Computed values

When an orthorhombic MoP2(010)/monoclinic As2Te3(100) junction is calculated with r2SCAN+rVV10, the shortest distance across is 2.32 Å and the interface dipole is 0.57 eV.